Computed values

cleavage of the In–N bond by aqueous HF$_2$⁻ in the In(OH)$_2$(H$_2$O)-NHIn(OH)$_2$(H$_2$O) cluster model of InN, 3 further explicit waters, etchant at 1 mol/L, a path on which the metal first binds the new group by B3LYP-D4/C-PCM (remark: this method missed its lab check; the metal has fewer neighbors than in many solids, so may react far more easily than its film; the metal may hold too few waters; ωB97M-V's barriers on metals are below measured ones; forms with a further bridge, which can be much lower, were left out) → Gibbs energy change at 25 °C on going from the structure at the foot of the ωB97M-V barrier to the one at its top 69.1 kJ/mol
Sc-N bond breaking by HF(aq) plus H$_3$O⁺(aq) in ScN modeled as a ScCl$_2$(H$_2$O)-NHSc(OH)$_2$(H$_2$O) cluster, 3 further explicit waters, etchant at 1 mol/L, its parts already together, a path on which the metal first binds the new group by B3LYP-D4/C-PCM (remark: this method missed its lab check; a structure keeps a stray imaginary mode; rough, as its top isn't a saddle; the metal has fewer neighbors than in many solids, so may react far more easily than its film; the metal may hold too few waters; ωB97M-V's barriers on metals are below measured ones; forms with a further bridge, which can be much lower, were left out) → Gibbs energy change at 25 °C on going from the structure at the foot of the ωB97M-V barrier to the one at its top 64.3 kJ/mol
acid hydrolysis of the Si–O bond in Si(OH)$_3$-OTi(OH)$_3$ (titanium silicate cluster model) with H$_3$O⁺ in aqueous solution, 3 further explicit waters, etchant at 1 mol/L, associative path by B3LYP-D4/C-PCM (remark: this method missed its lab check; the metal has fewer neighbors than in many solids, so may react far more easily than its film; the metal may hold too few waters; forms with a further bridge, which can be much lower, were left out) → Gibbs energy change at 25 °C on going from the structure at the foot of the ωB97M-V barrier to the one at its top 74.7 kJ/mol
the aqueous cleavage of the Sc-O bond of ScCl2(H2O)-OSc(OH)2(H2O) (a cluster model of Sc2O3) by HF, 3 further explicit waters, etchant at 1 mol/L, a path on which the metal first binds the new group by B3LYP-D4/C-PCM (remark: this method missed its lab check; the metal has fewer neighbors than in many solids, so may react far more easily than its film; the metal may hold too few waters; ωB97M-V's barriers on metals are below measured ones; forms with a further bridge, which can be much lower, were left out) → Gibbs energy change at 25 °C on going from the structure at the foot of the ωB97M-V barrier to the one at its top 51.8 kJ/mol
the aqueous cleavage of the Si-Si bond of SiH3-SiH3 (a cluster model of silicon) by HF, 2 further explicit waters, etchant at 1 mol/L, associative path by B3LYP-D4/C-PCM (remark: this method missed its lab check) → Gibbs energy change at 25 °C on going from the structure at the foot of the ωB97M-V barrier to the one at its top 138.5 kJ/mol
the aqueous oxidation of the Si-Si bond of SiH-Si at a corner of a ten-atom cage cut from silicon and capped with H, as on a (111) face (a cluster model of silicon) by H2O2 with HCl, 3 further explicit waters, etchant at 1 mol/L, its parts already together, one-step oxidation by B3LYP-D4/C-PCM (remark: this method missed its lab check) → Gibbs energy change at 25 °C on going from the structure at the foot of the ωB97M-V barrier to the one at its top 130.8 kJ/mol
Ti-N scission by HF at an oxidized Ti nitride surface (aqueous, cluster model Ti(OH)$_3$-NHTi(OH)$_3$), 3 further explicit waters, etchant at 1 mol/L, a path on which the metal first binds the new group by B3LYP-D4/C-PCM (remark: this method missed its lab check; rough, as its top isn't a saddle; the metal has fewer neighbors than in many solids, so may react far more easily than its film; the metal may hold too few waters; ωB97M-V's barriers on metals are below measured ones; forms with a further bridge, which can be much lower, were left out) → Gibbs energy change at 25 °C on going from the structure at the foot of the ωB97M-V barrier to the one at its top 4.0 kJ/mol
the aqueous oxidation of the Si-Si bond of Si(OH)3-SiH2OH (a cluster model of silicon) by peracetic acid, 3 further explicit waters, etchant at 1 mol/L, multistep oxidation by B3LYP-D4/C-PCM (remark: this method missed its lab check; a lower path may exist) → Gibbs energy change at 25 °C on going from the structure at the foot of the ωB97M-V barrier to the one at its top 63.7 kJ/mol
Si–N bond-breaking reaction between HF$_2$⁻ and a cluster mimicking silicon nitride (Si(NHSiH$_3$)(OH)$_2$-NHSiH$_3$) under aqueous conditions, 3 further explicit waters, etchant at 1 mol/L, associative path by B3LYP-D4/C-PCM (remark: this method missed its lab check; ωB97M-V's Si-N barriers are far below those from measured etch rates) → Gibbs energy change at 25 °C on going from the structure at the foot of the ωB97M-V barrier to the one at its top 68.0 kJ/mol
InCl$_2$(H$_2$O)–NHIn(OH)$_2$(H$_2$O) + H$_3$O⁺(aq) (In–N acid hydrolysis, InN cluster model), 3 further explicit waters, etchant at 1 mol/L, hydrolysis by B3LYP-D4/C-PCM (remark: this method missed its lab check; the metal has fewer neighbors than in many solids, so may react far more easily than its film; the metal may hold too few waters; ωB97M-V's barriers on metals are below measured ones; forms with a further bridge, which can be much lower, were left out) → Gibbs energy change at 25 °C on going from the structure at the foot of the ωB97M-V barrier to the one at its top 68.6 kJ/mol
cleavage of the Si–O bond in Si(CH$_3$)(OH)$_2$-OSiH$_3$, a molecular model of low-k organosilicate glass, by aqueous HF, 6 further explicit waters, etchant at 1 mol/L, associative path by B3LYP-D4/C-PCM (remark: this method missed its lab check) → Gibbs energy change at 25 °C on going from the structure at the foot of the ωB97M-V barrier to the one at its top 63.2 kJ/mol
the aqueous cleavage of the Ti-O bond of Ti(OH)3-OTi(OH)3 (a cluster model of TiO2) by acid hydrolysis with H3O⁺, 6 further explicit waters, etchant at 1 mol/L, hydrolysis by B3LYP-D4/C-PCM (remark: this method missed its lab check; the metal has fewer neighbors than in many solids, so may react far more easily than its film; the metal may hold too few waters; ωB97M-V's barriers on metals are below measured ones; forms with a further bridge, which can be much lower, were left out) → Gibbs energy change at 25 °C on going from the structure at the foot of the ωB97M-V barrier to the one at its top 33.0 kJ/mol